Computed values

crystal  symmetry  system  theory  remark  result
ordered Cd<sub>0.8</sub>Zn<sub>0.2</sub>O  R-3m, #166  biaxial ε<sub>∥</sub> = -0.8%, (0001) plane  PBEsol  doubtful  electronic density of states near the Fermi level (within about 0.2 eV) 0.031 states/eV per atom
ZrMoS<sub>4</sub>  P-6m2, #187  biaxial ε<sub>∥</sub> = +2%, (0001) plane  rev-vdW-DF2  doubtful  electronic density of states near the Fermi level (within about 0.2 eV) 0.188 states/eV per atom
Ge3C  P3m1  -  r2SCAN+SOC  doubtful  electronic density of states near the Fermi level (within about 0.2 eV) 0.157 states/eV per atom; Fermi velocity averaged over the Fermi surface 4.383 10⁵ m/s
Ni<sub>6</sub>Si<sub>2</sub>Ge  P-6, #174  at a pressure of 5 GPa  r²SCAN  -  electronic density of states near the Fermi level (within about 0.2 eV) 0.283 states/eV per atom